Computed values

According to PET-OMat-S (machine-learned potential), Ga3SbNAs3 (Pmm2) (remark: without LO-TO splitting) has a highest-frequency Γ mode without LO–TO splitting of 399 cm-1.
According to rVV10, IBrCl2 (P-1) (at 8 GPa) (remark: without LO-TO splitting) has a highest-frequency Γ mode without LO–TO splitting of 308 cm-1.